| crystal | symmetry | case | method | result |
|---|---|---|---|---|
| GaLuO3 | C2/m, no. 12 | (001) slab, d_slab = 17.9 Å | rev-vdW-DF2 | EA 4.9 eV |
| PbCd2Br6 | - | freestanding sheet | HSE06@PBE | computed E_gap 4.2 eV |